First-principles data

a-SiO$_{2}$ with an OH site density of 4.1 sites/nm², reaction O-H* + Mo(cht)(CO)3 → O-Mo(CO)3(cht·H)* (Mo(cht)(CO)3 = tricarbonyl(cycloheptatriene)molybdenum) at a full inhibitor layer of acetic acid (bound by AcOH + OH* → C2H3O2* + H2O; 3.4 per nm²), less one molecule per cell,, 1.45 nm² cell, gas at 10 Pa; transition-state theory on optB88-vdW//r2SCAN+rVV10 (remark: not checked against measurements; one patch of a glass that a learned potential made; the product can fall back, so it assumes a further step that takes 1 s; the slab has a lower form; with estimated vibrations); log₁₀ of the net reaction rate per surface site (s⁻¹) at 150 °C, side reactions ignored: -7.1; log₁₀ of the net reaction rate per surface site (s⁻¹) at 250 °C, side reactions ignored: -8.4; log₁₀ of the net reaction rate per surface site (s⁻¹) at 350 °C, side reactions ignored: -9.3
m-zirconia, As$_\text{Zr}$ center, charge -2, spin 1/2, about C1 symmetry, nucleus: As with 2 O at 1.84 to 1.85 Å, part of the defect and with the most spin; DFT-HSE06 (remark: this charge is never the stable one; the isotropic part lacks core polarization; in a test radical the isotropic part was over 25% off the all-electron value); ⁷⁵As principal hyperfine coupling constant of smallest magnitude: -401 MHz; intermediate-magnitude principal value of the ⁷⁵As hyperfine tensor: -416 MHz; largest-magnitude principal value of the ⁷⁵As hyperfine tensor: 442 MHz
wurtzite AlN with Sc on 25% of the cation sites, (0001) film at -2% biaxial strain, one quasi-random Al36Sc12N48 cell, lowest unconstrained path found for polarization reversal in 48 formula units; DFT-PBEsol (remark: not checked against measurements); transition-state energy for polarization switching, relative to the initial polar state: 83.4 meV per formula unit
cubic Cu (copper) in No. 225, (301) slab, unreconstructed, vicinal to (100); DFT-PBEsol (remark: not checked against measurements); work function: 4.5 eV [experiment: Cu (Fm-3m): work function = 4.59 eV]
single gas-phase pair of neutral Br and Nb atoms, lowest electronic state found, spin-unrestricted; scalar-relativistic Hartree-Fock (remark: unlike r2SCAN's); N↑ − N↓ at 0.3 Å separation: 2; N↑ − N↓ at 0.6 Å separation: 2; N↑ − N↓ at 0.7 Å separation: 2; N↑ − N↓ at 0.8 Å separation: 2; N↑ − N↓ at 0.9 Å separation: 2; N↑ − N↓ at 1 Å separation: 2
W5Si3 in I4/mcm, off-center O on Si's site, the 8h Si site; DFT-r2SCAN (remark: another form has nearly the same energy); ΔV$_{rel}$, 192-site supercell: -1.1 Å3; d$_{min}$(defect–W): 1.95 Å; off-centre displacement of the O defect atom from its site: 0.87 Å; net atomic charge of the O defect atom from Bader analysis: -1.16 e
clean Mo(110), tetrakis(dimethylamido)molybdenum adsorbed on a full inhibitor layer of aniline (bound by aniline → C6H6N* + ½ H2; 2.6 per nm²), 1.54 nm² cell, gas at 10 Pa; transition-state theory on optB88-vdW//r2SCAN+rVV10 (remark: not checked against measurements; with estimated vibrations); base-10 logarithm of the equilibrium fractional coverage of the intact adsorbate at 250 °C, without reactions: -6.9
Zn in place of one Si atom 0.4 Å below the Sc-terminated ScSi(010) surface, axes c < a < b; rev-vdW-DF2; Zn height above the topmost atoms of the clean surface: -0.28 Å; off-center displacement of Zn: 0.11 Å; nearest-neighbor Zn–Si distance: 2.51 Å; nearest-neighbor Zn–Sc distance: 2.74 Å; Zn Bader charge: -1.07 e; Δr$_{max}$ (host atoms): 0.06 Å
a-HfO$_{2}$ with an OH site density of 6.7 sites/nm², reaction Hf(NMe2)4 → HfC8H24N4(H)* (in which the surface's O-H bond parts, with what it took from the surface in brackets; Hf(NMe2)4 = tetrakis(dimethylamido)hafnium) at a full inhibitor layer of iodoethane (bound by EtI → C2H5* + I*; 1.7 per nm²), less one molecule per cell,, 1.19 nm² cell; ωB97M-V//r2SCAN+rVV10 (remark: not checked against measurements; one patch of a glass that a learned potential made); adsorbed-product state energy with respect to the isolated reactants: -2.55 eV
aqueous cleavage of the Si-Si bond of SiH2(OH)-SiH2CH3 (a cluster model of carbon-doped silicon) by HF, 3 further explicit waters, etchant at 1 mol/L, associative path; ωB97M-V/SMD//B3LYP-D4 (remark: this method missed its lab check); Δ‡G at 25 °C (greatest increase from the reactants or any preceding local minimum): 103.1 kJ/mol; log10 of the Eyring rate constant per bond (s⁻¹) at 25 °C and 1 M etchant: -5.3; log k$_{2}$ (Eyring, per bond, k$_{2}$ in M⁻¹ s⁻¹, 25 °C, infinite dilution): -5.3
orthorhombic Ru$_{2}$Si in No. 62, Ru$_\text{i}$ center; DFT-r2SCAN (remark: not checked against measurements; its lowest form is Ru on Si's site plus Si interstitial); effective defect formation energy in the stoichiometric compound at 300 °C: 3.54 eV; binding energy E$_{b}$ (Ru on Si's site and Si interstitial, energy released on pairing): 0.48 eV
Si(110):H (1 H per top Si), etch step (*Si)(*SiH)2SiH + NH3(g) → (*Si)(*SiH)SiH(NH2) + *SiH2 (NH3 breaking the Si-Si chain bond), 1.25 nm² cell; r2SCAN+rVV10; Si-N distance at the transition state (a bond that the reaction forms): 1.82 Å; Si-H distance at the transition state (a bond that the reaction forms): 1.81 Å; nitrogen–hydrogen separation in the transition state for the bond that breaks: 1.25 Å; TS bond distance of the Si–Si bond cleaved in the reaction: 3.47 Å; ν$_{imag}$(TS) (lower bound): 934 1/cm